Computed values

When tetragonal Nb4CuSi (P4/mcc, tetragonal) is calculated with r²SCAN, the Vzz(Nb) is 5.32 ×10²¹ V/m², the η of the EFG at Nb is 0.38, the unsigned quadrupole coupling constant (QCC) of Nb is 41.2 MHz, the highest Nb NQR frequency is 6.78 MHz, the Vzz(Cu) is 0.55 ×10²¹ V/m² and the η of the EFG at Cu is 0.00.